Calculated properties

Formula	Space group	System	Functional	Remark	Result
I2 adsorbed on Si-terminated MnP-type RhSi(011) (axes b < a < c)	-	-	optB88-vdW//rev-vdW-DF2	the same calculation in rev-vdW-DF2 missed its lab check on binding energies; some starts fell apart, so it may be short-lived	adsorption free energy in the harmonic approximation at 200 °C and 10 Pa -0.04 eV; adsorption free energy in the harmonic approximation at 300 °C and 10 Pa 0.19 eV; adsorption free energy in the harmonic approximation at 400 °C and 10 Pa 0.42 eV
diamond cubic Si	Fd-3m	interstitial N, net spin 1 μB at charge 0 and 0 μB at charge -1, in a metastable form at charge -1	hybrid DFT (HSE06)	such energies were too low in their lab check	vertical optical ionization energy, electron to the conduction band, initial charge state -1 0.33 eV; photon energy of vertical emission on hole capture at charge -1, if radiative 0.81 eV
the gas-phase dissociation Rh(EtCp)(CO)2⁺ → Rh(CO)2⁺ + EtCp	-	-	ωB97M-V//ωB97X-D3(BJ)	not checked against measurements; a ground state's spin is unsure	energy change on dissociation at 0 K 4.31 eV
the aqueous conversion of [BiCl3(H2O)3] (octahedral, singlet) to [BiCl3(H2O)2] (square pyramidal, singlet)	-	balanced by liquid water	LC-ωPBE-D3(BJ)/SMD//B3LYP-D4 with no outer waters	not checked against measurements	standard Gibbs energy change (ΔG°, 25 °C) -12.9 kJ/mol